{"formula": "monoclinic Ge₂Si", "sg": "C2/c", "xc": "DFT (r2SCAN)", "minimum pair distance r_min (H atoms omitted) [Å]": 2.359}